According to r2SCAN+rVV10, initially clean beta-Si₃N₄(10-10) after adsorption of 2.3 × 10¹⁴ HBr molecules/cm² (1.32 nm² cell) (remark: a rebuilt layer, which a real surface needn't reach) has a mean Bader charge (added H bonded to 1 N) of 0.44 e and a mean H-N bond length (added H bonded to 1 N) of 1.016 Å.
At the r2SCAN+rVV10 level, Ge(111) terminated with 1 ML H (one per top Ge atom) and carrying an extra 6.4 H/nm² (1.25 nm² cell) (remark: a rebuilt layer, which a real surface needn't reach) shows a mean Bader charge (added H bonded to 1 Ge) of -0.31 e and a mean H-Ge bond length (added H bonded to 1 Ge) of 1.528 Å.
According to r2SCAN+rVV10, initially bare α-Al2O3(0001), after replacing 5.1 O per nm² by 2 Br each (1.37 nm² cell) (remark: a rebuilt layer, which a real surface needn't reach) has a mean Bader charge (added Br bonded to 1 Al) of -0.79 e and a mean Br-Al bond length (added Br bonded to 1 Al) of 2.270 Å.
At the r2SCAN+rVV10 level, initially bare NiSi(010), in the setting Pnma, whose b is the shortest axis, after adsorbing 0.9 S per nm² (1.13 nm² cell) (remark: a rebuilt layer, which a real surface needn't reach; the starting surface has a lower form) shows a mean Bader charge (added S bonded to 1 Ni and 2 Si) of -1.16 e, a mean S-Ni bond length (added S bonded to 1 Ni and 2 Si) of 2.352 Å and a mean S-Si bond length (added S bonded to 1 Ni and 2 Si) of 2.228 Å.
At the r2SCAN+rVV10 level, HCl-covered tetragonal SrTiO₃(001), SrO-terminated, at 0.8 HCl per nm², starting from the bare surface (1.21 nm² cell) shows a mean Bader charge (added Cl bonded to 2 Sr) of -0.83 e and a mean Cl-Sr bond length (added Cl bonded to 2 Sr) of 3.020 Å.